Simulation summary

AlMo2Ru in P4mm, on the lattice of Mo2RuCu by DFT-PBEsol => electronic density of states near the Fermi level (within about 0.2 eV) 0.761 states/eV per atom, average band velocity magnitude at E_F 3.361 10⁵ m/s, orientationally averaged unscreened plasma frequency 4.624 eV, in-plane Drude plasma frequency 4.611 eV, free-carrier plasma energy in the c direction 4.651 eV, ρ × λ (directional average) 10.23 10⁻¹⁶ Ω m²
Br6Cu2Mo in R-3, -2.4% biaxial strain in the (0001) plane by HSE06+D3(BJ) => atomic volume 23.6 Å³/atom
Nb7Ge in Pm-3 by PET-OMat-S (machine-learned potential) => polycrystalline shear modulus in the Voigt-Reuss-Hill approximation 55.78 GPa, Young's modulus E in the Hill approximation 150.2 GPa, second-order elastic constant C11 265.3 GPa, second-order elastic constant C12 111.6 GPa, second-order elastic constant C44 44.91 GPa, Poisson's ratio (Voigt–Reuss–Hill average) 0.346
AgHg2InSe4 in I-42m, -1% biaxial strain in the (001) plane by r2SCAN+D3(BJ) => energy relative to the unstrained structure 0.649 meV/atom, average in-plane normal stress (+ tensile, − compressive) -0.356 GPa
C2HfNbTa in Imm2 by hybrid DFT (HSE06) => lowest optical-branch frequency at the BZ center (negative for an imaginary mode) 127.7 1/cm
H4Rb4SSe2Te in Cm by PET-OMat-S+D3(BJ) (machine-learned potential) => atomic volume 28.8 Å³/atom
Ag2HgSiSe3Te in Cm, +0.75% biaxial strain in the (001) plane by hybrid DFT (HSE06) => computed VBM–CBM gap 0.76 eV
In4PSb3 in P3m1 by DFT (r2SCAN) => atomic volume 32.8 Å³/atom
AuCuSn in P4/nmm by hybrid DFT (HSE06) => electronic density of states near the Fermi level (within about 0.2 eV) 0.305 states/eV per atom
CuMoTi2 in P4/mmm by RPA@r2SCAN => E_form -0.08 eV/atom
Mg2NaP2Rb in P4mm by PET-OMat-S (machine-learned potential) => E_form -0.60 eV/atom
As2BaCdSr in Cmc21, -3% biaxial strain in the (001) plane, other dimensions held by mBJ => computed VBM–CBM gap 1.40 eV
CuNbNi6 in Cmmm, -1% biaxial strain in the (001) plane by HSE12 => computed VBM–CBM gap 0.00 eV
Fe2Pd2ScZr3 in I4mm by PET-OMat-S (machine-learned potential) (remark: doubtful: it relaxed to a cell whose proportions differ from the given one's by over 8%) => speed of sound (shear waves, polycrystal) 2.149 km/s, Debye temperature Θ_D from the average sound velocity 279.6 K
hexagonal GePd2, +2% biaxial strain in the (0001) plane by SOGGA11 => electronic density of states near the Fermi level (within about 0.2 eV) 0.258 states/eV per atom, energy relative to the unstrained structure 4.464 meV/atom, average in-plane normal stress (+ tensile, − compressive) 2.284 GPa
Bi2ScAlO6 in R3, +1.5% biaxial strain in the (0001) plane, other dimensions held by N12-SX => computed VBM–CBM gap 4.37 eV
BeHgMg2Te6Zn2 in C2, +2.25% shear strain between [100] and [010] by DFT (r2SCAN) => energy relative to the unstrained structure 1.193 meV/atom, shear stress component 0.563 GPa
InAsO4 in Cmmm by DFT-PBEsol (remark: without LO-TO splitting) => maximum zone-center phonon frequency (no LO-TO splitting) 770 1/cm
AlNbO4 in F-43m by DFT (r2SCAN) (remark: without LO-TO splitting) => maximum zone-center phonon frequency (no LO-TO splitting) 1043 1/cm
SSr3Te2 in P-3m1 by DFT-PBEsol => electron effective mass 0.36 m_0
CaLi2Pt in P4/mmm by DFT (r2SCAN) => lowest optical-branch frequency at the BZ center (negative for an imaginary mode) -61.68 1/cm
B2Ga2P3Sb in R3m by DFT-PBEsol => atomic volume 17.3 Å³/atom
AuLiP2 in C2/m by DFT-PBEsol (remark: without LO-TO splitting) => maximum zone-center phonon frequency (no LO-TO splitting) 484 1/cm
Hf2S3Se3V in P3m1, on the lattice of VPt2S3Se3 by hybrid DFT (HSE06) => computed VBM–CBM gap 0.00 eV